Simulation summary

Q: What does HSE06@PBE give for the (110) face of Na$_{4}$H$_{3}$F (P4/mmm, no. 123) (d$_{slab}$ = 4.7 Å)?
A: The electron affinity (EA) is 0.88 eV.

Task: estimate the revPBE+D3(BJ) result for a nanosheet of Cd$_{2}$ZnCl$_{6}$ (cadmium zinc chloride) (C2/m, no. 12) (N = 2 layers).
Answer: electron affinity (EA) 3.83 eV

Task: estimate the DFT (PBE) result for a nanosheet of Cu$_{2}$WP$_{2}$Cl$_{2}$ (remark: doubtful).
Answer: electron affinity (EA) 3.71 eV

Q: What does DFT (PBE) give for the (0001) surface of alpha-Ga2O3 (R-3c) (9.1 Å film)?
A: The electron affinity (EA) is 4.23 eV.
In the lab, Ga2O3 (β) shows an electron affinity of 4 eV (bulk).

Task: estimate the HSE06 hybrid DFT result for the (11-20) surface of TiSiC2 (P3m1) (6.5 Å film).
Answer: electron affinity (EA) 3.00 eV

Q: What does DFT (PBE) give for the (001) face of rock-salt scandium(III) nitride (Fm$\bar{3}$m, no. 225) (d$_{slab}$ = 6.8 Å)?
A: The electron affinity (EA) is 3.33 eV.

Task: estimate the PBE0 result for the (11-20) surface of Ga4AlSb5 (R3m) (8.7 Å film).
Answer: electron affinity (EA) 3.49 eV

Task: estimate the DFT (PBE) result for the (110) surface of LiCuH2 (I-42d) (9.0 Å film).
Answer: electron affinity (EA) 2.58 eV

Q: What does r²SCAN+rVV10 give for a sheet of MgSn2GeO4 (Pm) (2 layers) (remark: doubtful)?
A: The electron affinity (EA) is 2.63 eV.

Task: estimate the DFT (PBEsol) result for the (110) face of potassium fluoride (KF) (Fm$\bar{3}$m, no. 225) (d$_{slab}$ = 9.4 Å).
Answer: electron affinity (EA) 0.87 eV

Q: What does PBE+D3 give for a sheet of BiSbSe3 (R3m) (2 layers) (remark: doubtful)?
A: The electron affinity (EA) is 5.04 eV.

Task: estimate the PBE+D3 result for the (11$\bar{2}$0) face of Mg$_{2}$AsCl (R3m, no. 160) (d$_{slab}$ = 10.9 Å).
Answer: electron affinity (EA) 3.80 eV

Q: What does LAK give for a two-dimensional structure of Sb₂SSeTe (R3m, rhombohedral) (3 layers) (remark: doubtful)?
A: The electron affinity (EA) is 4.34 eV.

Task: estimate the HSE06@PBE result for the (110) face of zinc-blende gallium monoarsenide (F$\bar{4}$3m, no. 216) (d$_{slab}$ = 10.0 Å).
Answer: electron affinity (EA) 3.96 eV
In the lab, the (110) surface of GaAs (F-43m) shows an electron affinity of 4.07 eV (single crystal, (110) face, photoelectric threshold minus gap).

Task: estimate the DFT (PBEsol) result for the (001) surface of baddeleyite-type TiO2 (P21/c) (7.4 Å film) (remark: doubtful: the cells may differ in a second way, such as a distortion that only some of them made, so their differences needn't come from the stated change).
Answer: electron affinity (EA) 4.84 eV
In experiments on TiO2 (rutile, P42/mnm), the electron affinity is 4 eV (single crystal, vacuum-reduced n-type, derived using Au work function 4.9 eV, Au Schottky barrier height).

Q: What does DFT (PBEsol) give for the (001) face of SnSi$_{3}$ (tin silicide) (Cmcm, no. 63) (6.0 Å thick hydrogen-passivated film)?
A: The electron affinity (EA) is 3.41 eV.

Q: What does HSE06@PBE give for the (001) face of monoclinic hafnium(IV) oxide (d$_{slab}$ = 10.3 Å)?
A: The electron affinity (EA) is 2.76 eV.
Experiment gives HfO2 (phase not stated) an electron affinity of 2.7 eV.

Q: What does DFT (PBE) give for the (11$\bar{2}$0) face of CuInSSe (P3m1, no. 156) (d$_{slab}$ = 6.0 Å)?
A: The electron affinity (EA) is 4.47 eV.

Q: What does DFT-LDA give for a neutral S vacancy defect (next to 2 Ge and 1 Sn) in a sheet of Sn$_{2}$GeS$_{2}$Se$_{4}$ (supercell of 27 atoms) (remark: doubtful)?
A: The electron affinity (EA) is 5.27 eV.

Q: What does r2SCAN meta-GGA give for the (100) surface of beta-GaAlO3 (C2/m) (6.0 Å film)?
A: The electron affinity (EA) is 3.46 eV.

Task: estimate the optB86b-vdW result for the (0001) face of Rb-Bi compound Rb$_{3}$Bi (P6$_{3}$/mmc, no. 194) (d$_{slab}$ = 5.8 Å).
Answer: electron affinity (EA) 2.23 eV

Task: estimate the PBE+D2 result for a (110)-cut slab of indium monoarsenide (InAs) (~13 Å thick, outermost As replaced by P).
Answer: electron affinity (EA) 4.49 eV

Q: What does SCAN give for the (110) surface of chalcopyrite AgGaS2 (I-42d) (8.2 Å film)?
A: The electron affinity (EA) is 4.13 eV.

Q: What does DFT (PBE) give for the (11$\bar{2}$0) face of InAl$_{2}$P$_{3}$ (indium aluminum phosphide) (P3m1, no. 156) (d$_{slab}$ = 6.0 Å)?
A: The electron affinity (EA) is 4.88 eV.